Within r2SCAN, a C dangling bond (three Si back bonds) near the interface of SiO₂ with the polar faces of 4H-SiC (0.8 Å into the 4H-SiC from interface 2, the C face, (000-1), of 4H-SiC against SiO2, total charge 0, reaction: C• + HF → C-F + H) (remark: one path at one site in one model; not checked against measurements) is found to have an E_IS − E(DB⁰) − E(HF, gas) of -0.30 eV, a saddle-point energy relative to the neutral dangling bond and HF at infinite separation of 2.88 eV, a final-state energy relative to the isolated neutral dangling bond and gas-phase HF of 2.28 eV and a ΔE(∞), reactants and products each at infinite separation of 2.35 eV.